According to DFT-r2SCAN, Ba2PdIn7 (P-4m2) has an interband ε2 (3 eV) of 11 and an interband ε2 (5 eV) of 4.6.